formula & symmetry & method & result \\
\hline
YSrB12 & P4/mmm, #123 & r²SCAN & Sr 4d partial density of states at the Fermi level per eV per Sr atom 0.087; Y 4d partial density of states at the Fermi level per eV per Y atom 0.38; B 2p partial density of states at the Fermi level per eV per B atom 0.039 \\
Pd$_{3}$Zn$_{5}$ & Fmmm, orthorhombic & r²SCAN & Pd 4d partial density of states at the Fermi level per eV per Pd atom 0.22; Zn 3d partial density of states at the Fermi level per eV per Zn atom 0.008 \\